Calculated properties

We ran r2SCAN on ThNbC2 (Pnma) and found that its nearest-neighbour Nb–C distance is 2.19 Å and its nearest-neighbour Th–C distance is 2.60 Å.
When triclinic C15H10BF2N3O2 (P-1) is calculated with r²SCAN+rVV10, the nearest-neighbour C–H distance is 1.08 Å, the nearest-neighbour O–N distance is 1.23 Å, the nearest-neighbour C–N distance is 1.34 Å, the nearest-neighbour spacing d(C–C) is 1.38 Å and the nearest-neighbour B–F distance is 1.39 Å.
We ran r2SCAN on orthorhombic LuPtSi (Pnma) and found that its nearest-neighbour Pt–Si distance is 2.47 Å and its nearest-neighbour Lu–Si distance is 2.92 Å.
When orthorhombic Sc5HfAu6 (Immm) is calculated with r2SCAN, the nearest-neighbour Hf–Au distance is 2.85 Å and the nearest-neighbour Sc–Au distance is 2.88 Å.
When orthorhombic Ti2Nb10InSn3 (Pmmm) is calculated with r2SCAN, the nearest-neighbour spacing d(Nb–Nb) is 2.57 Å, the nearest-neighbour spacing d(Ti–Ti) is 2.65 Å, the nearest-neighbour Ti–Sn distance is 2.94 Å, the nearest-neighbour Nb–Sn distance is 2.95 Å and the nearest-neighbour Ti–In distance is 2.95 Å.
We ran r2SCAN on NaCe2Ag3S6 (C2/m) and found that its nearest-neighbour Ag–S distance is 2.53 Å, its nearest-neighbour Ce–S distance is 2.60 Å and its nearest-neighbour Na–S distance is 2.82 Å.
When Ag5(SeO4)F2 (Amm2) is calculated with r2SCAN, the nearest-neighbour Se–O distance is 1.68 Å and the nearest-neighbour Ag–F distance is 2.32 Å.
When orthorhombic Y3SbP (Pnma) is calculated with r²SCAN+rVV10, the nearest-neighbour Y–P distance is 2.64 Å and the nearest-neighbour Y–Sb distance is 3.19 Å.